Calculated properties

Hf4Ni2SbP (space group Pm), Sb-121 Mossbauer data / r2SCAN / Sb isomer shift relative to InSb: 2.40 mm/s / Mössbauer quadrupole coupling of antimony: -1.33 mm/s / principal component of the electric field gradient at the antimony site: 3.03 ×10²¹ V/m² / asymmetry parameter η of the Sb EFG tensor: 0.10